First-principles data

zirconium molybdate (ZrMo2O8) (C2/m, #12), tantalum at the zirconium position, 1 out of 4
functional: HSE06
remark: doubtful: it includes the strain energy of another functional's geometry
substitution energy: 2.6 eV

MgN5Zr4 (I4/m, #87), carbon at the nitrogen position (next to 2 Mg and 4 Zr), 1 out of 15
functional: SevenNet-0 (machine-learned potential)
substitution energy: 1.7 eV